Ag12In3Bi in Im-3m, -3.6% uniaxial strain along [001], other dimensions held by r2SCAN → mean distance to the closest neighbouring atom 2.897 Å, shortest In–X distance (X in the first shell) 2.885 Å, first-shell In bond distance (max.) 2.991 Å
Ag4Au3Sr2 in Fmmm, #69, +1.5% uniaxial strain along [001], other dimensions held by r2SCAN → mean distance to the closest neighbouring atom 2.892 Å, shortest Sr–X distance (X in the first shell) 3.281 Å, first-shell Sr bond distance (max.) 3.850 Å
Ga4RhLaSi2 in P4/mmm, #123, on the lattice of LaRhAl4Si2 by r2SCAN → mean distance to the closest neighbouring atom 2.557 Å, ⟨d⟩ from the Ga site to its 9 NNs 2.778 Å
ZnCoCa2O6 in C2/m, #12, on the lattice of Ca2IrZnO6 by r2SCAN → mean distance to the closest neighbouring atom 1.996 Å, ⟨d⟩ from the Co site to its 6 NNs 1.876 Å
TaPt7 in Fm-3m, on the lattice of TaIr7 by r2SCAN → mean distance to the closest neighbouring atom 2.744 Å, ⟨d⟩ from the Pt site to its 12 NNs 2.744 Å
A15 V3Pd in Pm-3n, +1.5% uniaxial strain along [111], other dimensions held by r2SCAN → mean distance to the closest neighbouring atom 2.471 Å, shortest V–X distance (X in the first shell) 2.402 Å, first-shell V bond distance (max.) 2.970 Å
Al2CoSeO8 in Cmmm, #65, on the lattice of CoAl2TeO8 by HSE06 → mean distance to the closest neighbouring atom 1.830 Å, ⟨d⟩ from the Se site to its 6 NNs 1.814 Å
gallium vanadate (GaVO4) in C2/m, #12, on the lattice of GaNbO4 by r2SCAN → mean distance to the closest neighbouring atom 1.823 Å, ⟨d⟩ from the V site to its 6 NNs 2.000 Å
rutile ruthenium dioxide, +4.5% shear strain between [110] and [001] by r2SCAN → mean distance to the closest neighbouring atom 1.937 Å, shortest O–X distance (X in the first shell) 1.936 Å, first-shell O bond distance (max.) 2.004 Å
Hg7Al in Fm-3m, on the lattice of Au7Al by r2SCAN → mean distance to the closest neighbouring atom 2.899 Å, ⟨d⟩ from the Hg site to its 12 NNs 2.899 Å
CaSnO3 in R-3, +2.25% shear strain between [1-100] and [11-20] by r2SCAN → mean distance to the closest neighbouring atom 2.105 Å, shortest O–X distance (X in the first shell) 2.055 Å, first-shell O bond distance (max.) 2.474 Å
ordered HgSe0.2Te0.8 in I-4m2, #119, +1.8% shear strain between [001] and [110] by r2SCAN → mean distance to the closest neighbouring atom 2.800 Å, shortest Se–X distance (X in the first shell) 2.718 Å, first-shell Se bond distance (max.) 2.730 Å
ordered Hf0.75Zr0.25Fe in P4/mmm, #123, +1.12% shear strain between [110] and [001] by r2SCAN → mean distance to the closest neighbouring atom 2.688 Å, shortest Zr–X distance (X in the first shell) 2.709 Å, first-shell Zr bond distance (max.) 2.741 Å
Ti3VB4 in Cm, +1.5% uniaxial strain along [100], other dimensions held by r2SCAN → mean distance to the closest neighbouring atom 2.066 Å, shortest V–X distance (X in the first shell) 2.322 Å, first-shell V bond distance (max.) 2.511 Å
strontium pyroniobate (Sr2Nb2O7) in Cmc21, #36, -4.5% biaxial strain in the (001) plane, other dimensions held by r2SCAN → mean distance to the closest neighbouring atom 1.977 Å, shortest O–X distance (X in the first shell) 1.793 Å, first-shell O bond distance (max.) 2.336 Å
chalcopyrite zinc germanium phosphide in I-42d, #122, -1.5% biaxial strain in the (110) plane, other dimensions held by HSE06 → mean distance to the closest neighbouring atom 2.316 Å, shortest Ge–X distance (X in the first shell) 2.305 Å, first-shell Ge bond distance (max.) 2.313 Å
CoPd6Si7 in P4/mmm, #123, on the lattice of Ni6CoSi7 by PBEsol → mean distance to the closest neighbouring atom 2.406 Å, ⟨d⟩ from the Pd site to its 8 NNs 2.444 Å
Cu2ZnGa2S5 in Cm, on the lattice of Cu2ZnIn2S5 by PBEsol → mean distance to the closest neighbouring atom 2.336 Å, ⟨d⟩ from the Ga site to its 4 NNs 2.371 Å
trigonal BaSi2 in P-3m1, +1.6% uniaxial strain along [11-20], other dimensions held by r2SCAN → mean distance to the closest neighbouring atom 2.734 Å, shortest Si–X distance (X in the first shell) 2.446 Å, first-shell Si bond distance (max.) 2.464 Å
Sr3BiO6 in R-3, +1% uniaxial strain along [0001], other dimensions held by r2SCAN → mean distance to the closest neighbouring atom 2.220 Å, shortest Bi–X distance (X in the first shell) 2.106 Å, first-shell Bi bond distance (max.) 2.106 Å
Sn3P2Se6 in P-3, on the lattice of Sn3As2Se6 by r2SCAN → mean distance to the closest neighbouring atom 2.451 Å, ⟨d⟩ from the P site to its 3 NNs 2.267 Å
zirconium diselenide (ZrSe2) in R-3m, #166, on the lattice of TiSe2 by r2SCAN+D3(BJ) → mean distance to the closest neighbouring atom 2.635 Å, ⟨d⟩ from the Zr site to its 6 NNs 2.635 Å
CoPtAuAgSn4 in Cm, on the lattice of CoNiAuAgSn4 by PBEsol → mean distance to the closest neighbouring atom 2.589 Å, ⟨d⟩ from the Pt site to its 8 NNs 2.684 Å
CuCo3Zr8 in C222, #21, +1% biaxial strain in the (010) plane, other dimensions held by r2SCAN → mean distance to the closest neighbouring atom 2.713 Å, shortest Zr–X distance (X in the first shell) 2.679 Å, first-shell Zr bond distance (max.) 3.530 Å
AuHg4 in I4/mmm, on the lattice of AuAg4 by PBEsol → mean distance to the closest neighbouring atom 2.834 Å, ⟨d⟩ from the Hg site to its 12 NNs 2.879 Å
Mo4Ti3 in I4/mmm, #139, +1.6% biaxial strain in the (001) plane, other dimensions held by r2SCAN → mean distance to the closest neighbouring atom 2.730 Å, shortest Ti–X distance (X in the first shell) 2.750 Å, first-shell Ti bond distance (max.) 3.464 Å
Ga2CuAuLa in P4/nmm, #129, +1% biaxial strain in the (001) plane, other dimensions held by r2SCAN → mean distance to the closest neighbouring atom 2.666 Å, shortest Cu–X distance (X in the first shell) 2.425 Å, first-shell Cu bond distance (max.) 2.514 Å
Pd2AgY3Si2Ge in Amm2, #38, +3% uniaxial strain along [100], other dimensions held by r2SCAN → mean distance to the closest neighbouring atom 2.728 Å, shortest Ag–X distance (X in the first shell) 2.749 Å, first-shell Ag bond distance (max.) 3.304 Å
Lu2RuIr in Fm-3m, on the lattice of Sc2RuIr by r2SCAN → mean distance to the closest neighbouring atom 2.771 Å, ⟨d⟩ from the Lu site to its 8 NNs 2.771 Å
La4InGaN2 in P-6m2, on the lattice of Sc4InGaN2 by PBEsol → mean distance to the closest neighbouring atom 2.451 Å, ⟨d⟩ from the La site to its 3 NNs 2.307 Å
Lu2CCl2 in P-3m1, #164, on the lattice of Sc2CCl2 by rVV10 → mean distance to the closest neighbouring atom 2.499 Å, ⟨d⟩ from the Lu site to its 6 NNs 2.527 Å
LaSeBr in Pnma, #62, on the lattice of LaSeCl by HSE06 → mean distance to the closest neighbouring atom 2.945 Å, ⟨d⟩ from the Br site to its 12 NNs 3.305 Å